{"formula": "low-density non-crystalline InGaZnO4 (mass density 4.75 g/cm³)", "case": "Ga atom (bonded to 4 O; 3.33 Å from the defect) at an O vacancy (charge 0; the missing O was bonded to 1 In, 1 Ga and 1 Zn; nearest metals Ga at 1.5 Å, In at 1.9 Å, Zn at 2.2 Å, Ga at 3.3 Å and Ga at 3.4 Å)", "xc": "HSE06 on r²SCAN geometries", "remark": "such values missed their lab check; a learned potential made the glass", "NQCC C_Q for Ga-71 [MHz]": 15.3}
{"formula": "a-SiO2 slab with 4.1 surface OH per nm²", "case": "(cyclopentadienyl)tris(dimethylamido)zirconium adsorbed, surface cell area 1.45 nm², p = 10 Pa", "xc": "transition-state theory on r²SCAN+rVV10", "remark": "not checked against measurements; one patch of a glass that a learned potential made; the slab has a lower form", "log10 θ_mol,eq (fractional, non-reactive) at 250 °C": -4.8}
{"formula": "unsupported 8-cation-layer (101) slab cleaved from ferroelectric o-HfO2 (Pca21)", "case": "polar axis ∥ c, surface O-to-F exchange (2 F per O) at a coverage of 3 exchanged O per 36 Å² on each face", "xc": "r²SCAN+rVV10", "remark": "not checked against measurements; it may have no barrier to the lower form; only metastable", "polar displacement at the film center normalized to the bulk value (along the bulk polar direction) [%]": 55, "magnitude of the in-plane cation–anion polar displacement at the film center [Å]": 0.164, "polar cation shift u⊥ w.r.t. anions (film center, toward the + face) [Å]": 0.069}
{"formula": "H/Si(100)-(2×1) at one H per dimer atom", "case": "reaction Si-H* + HfCp(NMe2)3 → Si-Hf(C5H5)(NMe2)2* + HNMe2 (HfCp(NMe2)3 = (cyclopentadienyl)tris(dimethylamido)hafnium), in-plane cell area 1.18 nm²", "xc": "r²SCAN+rVV10", "remark": "this method missed its lab check on barriers", "barrier height measured from the adsorbed state [eV]": 0.57, "ΔETS (vs. separated reactants) [eV]": -0.09}
{"formula": "amorphous In-Ga-Zn oxide (In:Ga:Zn = 1:2:1)", "case": "O atom (neighbours In at 2.05 Å (which has 6 O), In at 2.10 Å (5 O), In at 2.19 Å (6 O), In at 2.28 Å (5 O)), defect-free, quenched sample 3, 1 eV broadening, energy scale calibrated to ZnO's measured peak", "xc": "LAK with a full core hole on r²SCAN geometries", "remark": "not checked against measurements; a learned potential made the glass", "O K-edge σ_abs at peak 1 of 3 [Mb]": 1.16, "X-ray absorption cross-section σ at the 2nd of 3 O K-edge peaks [Mb]": 0.66, "O K-edge absorption cross section at the 3rd of 3 peaks [Mb]": 0.70}
{"formula": "dissociation of adsorbed cyclo[C(CHCH2)CHCHCHCHCH] into cyclo[C(CHCH)CHCHCHCHCH]* and H* on Ru(10-11)", "xc": "harmonic transition-state theory on r²SCAN+rVV10//rev-vdW-DF2", "remark": "the same calculation in rev-vdW-DF2 missed its lab check on barriers", "log10 of the forward rate constant in s⁻¹ at 200 °C": 9.7, "log10 of the forward rate constant in s⁻¹ at 300 °C": 10.3, "log10 of the forward rate constant in s⁻¹ at 400 °C": 10.7, "300 °C reverse rate constant per site at unit coverages, log10(k/s⁻¹)": 6.9, "log10 of the reaction probability per incident gas molecule at 300 °C": 0.0}
{"formula": "AlMe3 adsorbed on AlN(10-10), with one OH on each top Al and one H on each top N", "case": "adsorbed as the whole molecule, 1.08 per square nanometre", "xc": "r²SCAN+rVV10", "remark": "not checked against measurements; counts from the monomer, though the vapour can be largely dimers; the surface is metastable, as it has a lower form", "E_ads (negative for stable adsorption) [eV]": -1.45}
{"formula": "thermal ALD of WSi2 on Si-terminated tetragonal WSi2(112) from W(CO)6, then SiH4", "case": "doses: 10 Pa for 2 s then 100 Pa for 10 s, with 5 s purges", "xc": "a mean-field microkinetic model on rev-vdW-DF2 (worse than guessing on published processes)", "remark": "this model missed its lab check; growth from the precursor alone may be false; the model has no sink for the precursor's carbon, so any that stays limits growth; saturation is unsure, as dense layers rebuild the surface; no growth of WSi2, with solid SiC favoured; that may be false, as this functional puts deposition too far uphill", "net Si atom uptake per ALD cycle at 100 °C [atoms/nm²]": 0.00, "net W atom uptake per ALD cycle at 100 °C [atoms/nm²]": 0.00}
{"formula": "F-covered NiAl(110) at a coverage of 8.7 F atoms/nm², starting from the clean surface", "case": "reaction F(g) → F(surface), 0.92 nm² slab cell", "xc": "RPBE//r²SCAN+rVV10", "remark": "r2SCAN+rVV10 missed its lab check; a rebuilt layer, which a real surface needn't reach", "average reaction energy from zero to this coverage [eV]": -4.79}
{"formula": "reaction HfF3(NH2)(g) + e⁻ → HfF3⁺(g) + NH2(g) + 2e⁻", "xc": "r²SCAN-D4//ωB97X-D3(BJ)", "remark": "not checked against measurements", "minimum energy thermochemically required for the reaction at 0 K [eV]": 12.51}
{"formula": "F⁻-induced Ge–Si bond scission in the SiGe model cluster Ge(SiH3)(OH)2-SiH3 in water", "case": "6 additional explicit water molecules, 1 M etchant, associative pathway, not the lowest path found", "xc": "ωB97M-V/SMD//B3LYP-D4", "remark": "this method missed its lab check; rough, as a constrained structure stands in for a saddle; ωB97M-V's barriers for Ge and SiGe are far above those from measured etch rates", "Gibbs free energy barrier at 25 °C (largest rise from the reactants or any preceding minimum) [kJ mol⁻¹]": 121.7}
{"formula": "TiH(N(CH3)2)2Cl adsorbed on Al-terminated Al3Ti(110)", "xc": "RPBE//rev-vdW-DF2", "remark": "the same calculation in rev-vdW-DF2 missed its lab check", "E_form (ref. Ti(s), CH4(g), NH3(g), HCl(g), H2(g)) [eV]": 1.66}
{"formula": "decomposition of chemisorbed or physisorbed IrF2 to surface-bound IrF and F on Al/Ir-terminated IrAl(110)", "xc": "r²SCAN+rVV10//rev-vdW-DF2", "remark": "this method puts whole depositions too far uphill", "reaction energy E_rxn, non-interacting separate adsorbates [eV]": -0.38}
{"formula": "SiC", "sg": "P63mc", "case": "recoiling Si atom, 4H polytype, on one of the polytype's inequivalent sites, bonded to 4 C, 192-atom cell at 0 K, kicked along [0.83 -1 0.17 -0.06], 51° from pointing at a bonded neighbour, on a line that passes 0.6 Å from the C atom 3.6 Å ahead, one trajectory after a recoil of 51.4 eV", "xc": "PBEsol on r²SCAN geometries", "remark": "not checked against measurements", "max. PE over trajectory frames (perfect lattice taken as zero) [eV]": 37.81}
{"formula": "formation of [Pb(H3SiO4)(H2O)3]⁺ from [Pb(H2O)6]²⁺ and H3SiO4⁻ with release of 3 H2O in aqueous solution", "case": "ligand, in any protonation state: silicate", "xc": "r²SCAN-D4/SMD//B3LYP-D4 with no outer waters", "remark": "the same calculation in ωB97M-V/SMD missed its lab check; the method's mean absolute error on like measurements is 8.8 log units", "lg K for complex formation at 25 °C": 12.4}
{"formula": "a free-standing (001) film of 6 cation layers cut from tetragonal (P42/nmc) Hf0.5Zr0.5O2", "case": "indexed on a 3.6 × 3.6 × 5.2 Å cell, Hf and Zr in alternate planes, with 2 × (O replaced by NH) on each face per 26 Å² cell", "xc": "r²SCAN on r²SCAN+rVV10 geometries", "remark": "not checked against measurements; it may have no barrier to the lower form; only metastable", "γ_surf (mean of both faces, relative to the crystal and free NH3 and H2O at 0 K) [J m-2]": 2.90, "E_form referenced to monoclinic P21/c bulk and free molecular NH3 and H2O at 0 K [meV per cation]": 886.5, "ΔE per O → NH substitution vs. the bare slab (NH3 in, H2O out, negative if favorable) [eV]": 1.177}
{"formula": "the aqueous cleavage of the Si-N bond of Si(NH2)2F-NHSiH3 (a cluster model of silicon nitride) by H2F3⁻", "case": "3 further explicit waters, etchant at 1 mol/L, associative path", "xc": "PBE0-D3(BJ)/SMD//B3LYP-D4", "remark": "this method missed its lab check", "Gibbs free energy of the third intermediate (adduct) relative to the separated reactants at 25 °C [kJ mol⁻¹]": -40.1, "Gibbs energy ΔG of the 2-fold H-transfer transition state TS4 referenced to the separate reactants at 25 °C [kJ mol⁻¹]": -31.4, "relative Gibbs energy of intermediate 4 (adduct, 25 °C, separated reactants taken as zero) [kJ mol⁻¹]": -52.3, "ΔG(TS5) vs. separated reactants (2 H transfers, 25 °C) [kJ mol⁻¹]": -32.6, "G(fifth intermediate, adduct) − G(separated reactants) at 25 °C [kJ mol⁻¹]": -71.3, "free energy of the sixth transition state (Si-N bond breaking) relative to the isolated reactants at 25 °C [kJ mol⁻¹]": -28.5}
{"formula": "clean TiN(100)", "case": "RuO4 adsorbed on a full inhibitor layer of trimethoxy(propyl)silane (bound by Si(nPr)(OMe)3 → SiC5H13O2* + CH3O*; 1.7 per nm²), in-plane cell area 1.78 nm²", "xc": "r²SCAN+rVV10", "remark": "not checked against measurements", "molecular adsorption energy (negative if bound) [eV]": -3.91}
{"formula": "Pt", "sg": "Fm-3m", "case": "free-standing 0.39 nm thick (100) film, 2 atomic layers", "xc": "r²SCAN on rescaled PBEsol geometries", "remark": "this method missed its lab check on elements' work functions", "work function [eV]": 5.80}
{"formula": "pristine Co(0001)", "case": "surface Co atom (bonded to 9 Co, and to C of the adsorbate; level with the adsorbate-free surface's top heavy atom) beside reacted PhSH (split into C6H5S (on Co) and H (on Co)), at a coverage of 1.19/nm²", "xc": "RPBE ΔSCF on r²SCAN+rVV10 geometries", "remark": "its lab check passed, but had no case like this; other products may be lower; about the mean of a spin-split line", "Co 2p3/2 CLS relative to the substrate component [eV]": -0.18}
{"formula": "wurtzite Al0.75Sc0.25N with 6.25% Be on the cation sublattice compensated by V_N on 2.08% of N sites", "case": "unstressed, disorder represented by a single Al33Sc12Be3N47 quasirandom cell", "xc": "HSE06 hybrid DFT", "√(C33^D/ρ) [km/s]": 9.32}
{"formula": "the aqueous cleavage of the Sn-O bond of Sn(OH)3-OSn(OH)2CH3 (a cluster model of a tin-oxo resist) by acid hydrolysis with H3O⁺", "case": "3 further explicit waters, etchant at 1 mol/L, hydrolysis", "xc": "ωB97M-V/C-PCM//B3LYP-D4", "remark": "this method missed its lab check; the change with temperature is unreliable; the metal has fewer neighbors than in many solids, so may react far more easily than its film; the metal may hold too few waters; ωB97M-V's barriers on metals are below measured ones; forms with a further bridge, which can be much lower, were left out", "log10 of the Eyring rate constant per bond (s⁻¹) at 80 °C and 1 M etchant": 3.9, "log10 of the Eyring rate constant per bond (s⁻¹) at 160 °C and 1 M etchant": 5.5}
{"formula": "hydroxylated ZrO2(-111) in the monoclinic phase, with 4.5 bridging OH/nm²", "case": "bis(ethylcyclopentadienyl)ruthenium adsorbed on a full inhibitor layer of acetic acid (bound by AcOH + OH* → C2H3O2* + H2O; 4.5 per nm²), surface cell area 1.33 nm², p = 10 Pa", "xc": "transition-state theory on ωB97M-V//r²SCAN+rVV10", "remark": "not checked against measurements; with estimated vibrations", "log10 θ_mol,eq (fractional, non-reactive) at 250 °C": -4.5}
{"formula": "chlorine–titanium neutral-atom pair in isolation", "case": "lowest-energy electronic solution found, vs. two non-interacting atoms", "xc": "scalar-relativistic CCSD(T)", "remark": "not checked against measurements", "pair potential V(r) at r = 0.2 Å [eV]": 7290.1, "pair potential V(r) at r = 0.25 Å [eV]": 4692.8, "pair potential V(r) at r = 0.3 Å [eV]": 3111.8, "pair potential V(r) at r = 0.35 Å [eV]": 2122.5, "pair potential V(r) at r = 0.4 Å [eV]": 1503.3, "pair potential V(r) at r = 0.45 Å [eV]": 1100.1}